As_Al defect near the Al2O3/In0.5Ga0.5As(001) interface with cation termination, 5.8 Å into the amorphous Al2O3 from interface 1, the upper cation-terminated (001) face of In0.5Ga0.5As against Al2O3, at a site bonded to 5 O; HSE06 hybrid DFT (remark: one site in one model; one charge is only metastable; this method missed its lab check); energy of the +2/+1 transition level relative to the valence-band edge of In0.5Ga0.5As 0.77 eV; (+2/+1) charge transition level below the CBM of In0.5Ga0.5As -0.25 eV; E(+2/+1) − EV, with EV of amorphous Al2O3 2.88 eV; trap depth below the conduction band of amorphous Al2O3, +2/+1 transition 2.55 eV